First-principles data

NHN adsorbed on the N/Ti-terminated TiN(100) surface was studied in rev-vdW-DF2, where its shortest adsorbate-to-substrate N–Ti bond distance equals 1.97 Å, its intramolecular N–N bond length of the adsorbed species equals 1.27 Å and its d(N–H) in the adsorbate equals 1.04 Å.
hydroxylated anatase TiO2(001) (4.7 terminal OH per nm²) with adsorbed NH2 (molecular adsorption, coverage 0.78 nm⁻²) was studied in r²SCAN+rVV10 (remark: the real surface's reconstruction is left out), where its shortest N(adsorbate)-Ti(surface) bond length equals 2.23 Å and its largest change in N–H bond distance upon adsorption equals -0.005 Å.